Calculated properties

LuAlO<sub>3</sub> (LuAP) (I4/mcm) | r2SCAN | average QTAIM charge of Lu: 2.22 e | average QTAIM charge of Al: 2.60 e | average QTAIM charge of O: -1.61 e
NbRuSr<sub>4</sub>O<sub>8</sub> (Cmmm) | r2SCAN | average QTAIM charge of Sr: 1.60 e | average QTAIM charge of Ru: 1.57 e | average QTAIM charge of Nb: 2.75 e | average QTAIM charge of O: -1.34 e
InSc<sub>2</sub>Y (P4/mmm) | r2SCAN | average QTAIM charge of Y: 1.03 e | average QTAIM charge of Sc: 0.67 e | average QTAIM charge of In: -2.36 e
MoWVNb (F-43m) | r2SCAN | average QTAIM charge of Nb: 0.46 e | average QTAIM charge of V: 0.64 e | average QTAIM charge of W: -0.72 e | average QTAIM charge of Mo: -0.37 e
Sc5P2 (P-1) | r2SCAN | average QTAIM charge of Sc: 0.94 e | average QTAIM charge of P: -2.36 e
Mg<sub>9</sub>Y<sub>2</sub>Ca (R-3m) | r2SCAN | average QTAIM charge of Ca: 1.33 e | average QTAIM charge of Y: 1.16 e
BiSrCsBr<sub>6</sub> (P312) | r2SCAN+rVV10 | average QTAIM charge of Cs: 0.87 e | average QTAIM charge of Sr: 1.59 e | average QTAIM charge of Bi: 1.55 e | average QTAIM charge of Br: -0.67 e
Fe<sub>6</sub>Nb<sub>2</sub>B (I4/mmm) | r2SCAN | average QTAIM charge of Nb: 1.01 e | average QTAIM charge of Fe: -0.21 e | average QTAIM charge of B: -0.78 e
AuPt<sub>2</sub>B (R-3m) | r2SCAN | average QTAIM charge of Pt: -0.17 e | average QTAIM charge of Au: -0.10 e | average QTAIM charge of B: 0.44 e
SrCaRu2Si2 (P4mm) | r2SCAN | average QTAIM charge of Sr: 1.30 e | average QTAIM charge of Ca: 1.32 e | average QTAIM charge of Ru: -1.05 e | average QTAIM charge of Si: -0.26 e
PdCu<sub>2</sub>O<sub>4</sub> (C2/m) | r2SCAN+U | average QTAIM charge of Cu: 1.21 e | average QTAIM charge of Pd: 1.48 e | average QTAIM charge of O: -0.98 e
ZnIn2TeS3 (P1) | r2SCAN+rVV10 | average QTAIM charge of Zn: 0.86 e | average QTAIM charge of In: 1.19 e | average QTAIM charge of Te: -0.48 e | average QTAIM charge of S: -0.92 e
PdIrSi<sub>2</sub> (Pmc2<sub>1</sub>) | r2SCAN | average QTAIM charge of Ir: -1.38 e | average QTAIM charge of Pd: -0.63 e | average QTAIM charge of Si: 1.01 e
TaPd4Cu3 (I4/mmm) | r2SCAN | average QTAIM charge of Ta: 1.61 e | average QTAIM charge of Pd: -0.48 e | average QTAIM charge of Cu: 0.10 e
Eu8In3 (P-1) | r2SCAN | average QTAIM charge of Eu: 0.89 e | average QTAIM charge of In: -2.37 e
AgO<sub>2</sub>F (Cmcm) | r2SCAN+rVV10 | average QTAIM charge of Ag: 0.84 e | average QTAIM charge of O: -0.06 e | average QTAIM charge of F: -0.72 e